According to DFT-r2SCAN, SnF3 (Fm-3m, No. 225) has a cell volume per atom of 20.6 Å3/atom.
At the DFT-r2SCAN level, Fe5B3 (I4/mcm, No. 140) shows a G-modulus of 149 GPa and an elastic modulus (E) of 367 GPa.